According to r2SCAN meta-GGA, an interstitial Co atom (Co_i) in cubic scandium sesquioxide (remark: a lower state may be missing) has a N_unpaired (q = +4) of 1, a N_unpaired (q = +3) of 0.0, a N_unpaired (q = +2) of 3, a N_unpaired (q = +1) of 2, a N_unpaired (q = -1) of 0.0 and a N_unpaired (q = -2) of 1.